DFT results

At the DFT (LDA) level, Bi3 Cu4 S8 Sb1 (Pm) (remark: doubtful: it includes the strain energy of another functional's geometry) shows an energy of mixing from CuBiS2 and CuSbS2 in the Pnma structure of 1.035 meV/atom. At the DFT-PBE level, the (11-20) surface of ZnSiN2 (R-3m) (5.7 Å film) shows a mean distance to the nearest neighbour of 1.838 Å, a distance between the film's outermost nuclei of 4.633 Å and a shortest distance between two atoms of 1.735 Å. According to DFT-PBEsol, a two-dimensional (2D) nanosheet of C1 I1 Y1 has a work function of 4.45 eV. At the DFT-PBEsol level, Au1 In4 Pt1 (R-3m) shows a density of states within about 0.4 eV of the Fermi level of 0.367 states/eV per atom. At the DFT (LDA) level, Mn3 Pt1 (P6<sub>3</sub>/mmc) shows a density of states at the Fermi level of 0.484 states/eV per atom. At the DFT (LDA) level, rutile TiO<sub>2</sub> (P4<sub>2</sub>/mnm) shows a theoretical smallest direct gap of 1.791 eV. As measured, it has a smallest direct gap of 3.2 eV (rutile). At the SevenNet-l3i5+D3(BJ) (machine-learned potential) level, an Al1 As2 Ga1(11-20) slab (P3m1) (6.0 Å film) shows a surface energy of 0.84 J/m2. At the PBE+D4 level, a wurtzite BP(10-10) slab (13.8 Å film) shows an electron affinity of 4.49 eV. According to PW91, a Cd1 In1(110) slab (P4/nmm) (4.5 Å film) (remark: doubtful: the k-mesh, or the interpolation on it, may be too coarse) has a density of states within about 0.2 eV of the Fermi level of 0.739 states/eV per atom. According to DFT (r2SCAN), a WC-type WN(11-20) slab (5.7 Å film) has a density of states within about 0.2 eV of the Fermi level of 0.211 states/eV per atom. At the DFT-PBEsol level, a neutral yttrium-site vacancy in P4 Tl1 Y3 Zn1 (P-43m) (36-atom cell, from the pure elements) (remark: doubtful: it includes the strain energy of another functional's geometry) shows a defect formation energy of 6.54 eV. According to MACE-MPA-0 (machine-learned potential), a nickel-for-phosphorus substitution in rock-salt SnP (Fm-3m) (1 in 16) has a substitution energy of 0.06 eV.